Simulation summary

Task: estimate the DFT-PBEsol result for the (010) surface plane of HfPtSi2 (Pmn2_1, No. 31) (thickness t = 11.4 Å).
Answer: surface energy σ 1.98 J/m^2

Task: estimate the DFT (r2SCAN) result for the (010) surface plane of Na3Ag2Cl5 (Immm, No. 71) (thickness t = 5.5 Å).
Answer: surface energy σ 0.20 J/m^2

Q: What does DFT-PBE give for the (100) surface plane of CdSiO3 (C2/m, No. 12) (thickness t = 20.2 Å)?
A: The surface energy σ is 0.08 J/m^2.

Task: estimate the DFT (LDA) result for the (11-20) surface of ZrTi2 (P-6m2) (9.4 Å film) (remark: doubtful: it includes the strain energy of another functional's geometry).
Answer: surface energy σ 2.04 J/m^2

Q: What does DFT (r2SCAN) give for the (100) surface plane of Sc3GaN4 (I4/mmm, No. 139) (thickness t = 4.5 Å)?
A: The surface energy σ is 1.12 J/m^2.

Q: What does r²SCAN+D4 give for the (110) surface plane of β-SrSi2 (I4_1/amd, No. 141) (thickness t = 7.8 Å) (remark: doubtful: it includes the strain energy of another functional's geometry)?
A: The surface energy σ is 0.81 J/m^2.

Task: estimate the SevenNet-0 (machine-learned potential) result for the (010) surface plane of In4AlP3Sb2 (R3m, No. 160) (thickness t = 4.3 Å).
Answer: surface energy σ 0.36 J/m^2

Q: What does PET-MAD-S 1.6 (machine-learned potential) give for the (001) surface plane of ZrTi4N5 (Immm, No. 71) (thickness t = 15.3 Å)?
A: The surface energy σ is 3.01 J/m^2.

Q: What does PET-OMat-S (machine-learned potential) give for the (010) surface plane of Nb2Mo3 (C2/m, No. 12) (thickness t = 13.5 Å)?
A: The surface energy σ is 2.58 J/m^2.

Q: What does DFT-PBEsol give for the (100) surface of InBi (P4/nmm) (9.9 Å film) (remark: doubtful: it includes the strain energy of another functional's geometry)?
A: The surface energy σ is 0.48 J/m^2.

Q: What does DFT-PBEsol give for the (001) surface plane of NaCl-type YSb (thickness t = 12.2 Å)?
A: The surface energy σ is 0.64 J/m^2.

Q: What does DFT-PBE give for the (11-20) surface plane of HfZrNi2Sn2 (R3m, No. 160) (thickness t = 6.4 Å) (remark: doubtful: it includes the strain energy of another functional's geometry)?
A: The surface energy σ is 2.03 J/m^2.

Task: estimate the DFT (LDA) result for the (11-20) surface plane of LiMoC2 (R-3m, No. 166) (thickness t = 9.2 Å) (remark: doubtful: it includes the strain energy of another functional's geometry).
Answer: surface energy σ 1.39 J/m^2

Q: What does rigid-ion Morse (force field) give for the (111) surface of Li2O (Fm-3m) (10.5 Å film)?
A: The surface energy σ is 0.65 J/m^2.

Q: What does Stillinger-Weber (force field) give for the (11-20) surface plane of CdZnSSe (P3m1, No. 156) (thickness t = 8.2 Å)?
A: The surface energy σ is 0.93 J/m^2.

Task: estimate the r²SCAN+rVV10 result for the (001) surface plane of LuNbO4 (P2/c, No. 13) (thickness t = 7.8 Å) (remark: doubtful: it includes the strain energy of another functional's geometry).
Answer: surface energy σ 1.26 J/m^2

Task: estimate the EAM (force field) result for the (11-20) surface plane of hexagonal close-packed Re (thickness t = 12.4 Å).
Answer: surface energy σ 2.94 J/m^2

Q: What does DFT-PBE give for the (10-10) surface plane of 2H-GaAs (thickness t = 10.4 Å) (remark: doubtful: it includes the strain energy of another functional's geometry)?
A: The surface energy σ is 0.48 J/m^2.
Experimentally, GaAs (zinc-blende, F-43m) has a surface energy of 0.86 J/m² ((110) face).

Task: estimate the PET-OMAD-S (machine-learned potential) result for the (001) surface plane of ZrSi2 (Fddd, No. 70) (thickness t = 11.2 Å).
Answer: surface energy σ 1.71 J/m^2

Q: What does DFT-PBE give for the (0001) surface plane of LuF3 (P-3c1, No. 165) (thickness t = 10.3 Å)?
A: The surface energy σ is 0.42 J/m^2.

Q: What does PBE+D3 give for the (11-20) surface plane of Cd3ZnS2Se2 (R3m, No. 160) (thickness t = 4.1 Å) (remark: doubtful: it includes the strain energy of another functional's geometry)?
A: The surface energy σ is 0.45 J/m^2.

Task: estimate the PET-OMAD-S (machine-learned potential) result for the (11-20) surface plane of CaSrF4 (R-3m, No. 166) (thickness t = 5.9 Å).
Answer: surface energy σ 0.62 J/m^2

Task: estimate the WC result for the (001) surface plane of Li4PH (I4_1/a, No. 88) (thickness t = 15.1 Å) (remark: doubtful: it includes the strain energy of another functional's geometry).
Answer: surface energy σ 0.73 J/m^2

Q: What does LDA (VWN) give for the (110) surface plane of CsCl-type IrGa (Pm-3m, No. 221) (thickness t = 4.3 Å) (remark: doubtful: it includes the strain energy of another functional's geometry)?
A: The surface energy σ is 2.03 J/m^2.

Q: What does PBEsol+SOC give for the (100) surface of LaPd2Ge2 (I4/mmm) (4.4 Å film) (remark: doubtful: it includes the strain energy of another functional's geometry)?
A: The surface energy σ is 1.25 J/m^2.

Q: What does DFT-PBE give for the (11-20) surface plane of Ga3Al2Sb5 (R3m, No. 160) (thickness t = 6.6 Å)?
A: The surface energy σ is 0.51 J/m^2.

Q: What does DFT (r2SCAN) give for the (11-20) surface plane of PbCdSSe (R3m, No. 160) (thickness t = 8.1 Å)?
A: The surface energy σ is 0.32 J/m^2.

Task: estimate the DFT-PBE result for the (11-20) surface of Zn4SSe2Te (P3m1) (10.2 Å film).
Answer: surface energy σ 0.18 J/m^2

Task: estimate the SevenNet-l3i5 (machine-learned potential) result for the (010) surface plane of Zr2SiGe (P2_1/m, No. 11) (thickness t = 7.7 Å).
Answer: surface energy σ 1.51 J/m^2

Q: What does DFT (r2SCAN) give for the (001) surface of Nb2MoSi6 (C222) (19.6 Å film)?
A: The surface energy σ is 2.23 J/m^2.

Q: What does PW91 give for the (001) surface plane of NiAl2 (Immm, No. 71) (thickness t = 16.0 Å) (remark: doubtful: it includes the strain energy of another functional's geometry)?
A: The surface energy σ is 1.54 J/m^2.

Q: What does DFT (LDA) give for the (10-10) surface plane of ZrTiN2 (R-3m, No. 166) (thickness t = 4.5 Å) (remark: doubtful: it includes the strain energy of another functional's geometry)?
A: The surface energy σ is 3.26 J/m^2.